SrLaCuSe$_{3}$ (strontium lanthanum copper selenide) (Pnma) / HSE06 / complexity factor of the holes in HSE06 0.9 / hole mass in HSE06, in the lightest direction 0.62 mₑ / hole mass in HSE06, in the heaviest direction 1.53 mₑ / least vertical distance from the holes' band to the next, near its edge, in HSE06 0.05 eV / assured complexity factor of the holes in HSE06 0.9 / assured density-of-states mass of the holes in HSE06 0.87 mₑ
ordered Bi$_{2}$Te$_{0.5}$S$_{2.5}$ (C2/m) / r²SCAN+rVV10 / bulk modulus 28 GPa
melilite-type CdBa$_{2}$Ge$_{2}$O$_{7}$ / r²SCAN+rVV10 / mean electron effective mass 0.40 m_e
Nb36Ga17C18As (P-6m2) / PBEsol / formation energy -0.61 eV/atom